crystal	space group	method	lowest optical phonon at the zone centre (negative if imaginary) [cm⁻¹]
Au2HgSnS3Te	Cm	PET-MAD-S 1.6 (machine-learned potential)	25.36